{"formula": "TiSi(001)/monoclinic Ga2O3(100) interface", "xc": "r²SCAN+rVV10", "remark": "this method failed a lab check: work of separation", "ideal work of separation [J m-2]": 0.95}